First-principles data

We ran r2SCAN meta-GGA on the Mn-Ni-Cu-Al compound Mn2Ni4CuAl in No. 139 and found that its computed bandgap is 0.00 eV.
When boron subphosphide in No. 166 is calculated with diffusion Monte Carlo on cohesion (with LDA's fixed nodes, against r²SCAN+rVV10), the DMC correction to the cohesive energy is -0.22 eV per atom.
We ran r²SCAN+rVV10 on CdF2 in P-3m1 and found that its magnetic moment is 0.00 μB per atom.
We ran r2SCAN meta-GGA on scandium rhodium sulfide (Sc5Rh3S12) in No. 148 and found that its volume per atom is 20.2 Å3/atom.